3R-molybdenum disulfide (No. 160), sodium atom occupying a molybdenum lattice site (NaMo) / r²SCAN+rVV10 / nearest-neighbor Na-S distance (charge state 0): 2.57 Å / off-center distance of the Na dopant, charge state 0: 0.07 Å / nearest-neighbor Na-S distance (charge state -3): 2.56 Å / off-center distance of the Na dopant, charge state -3: 0.02 Å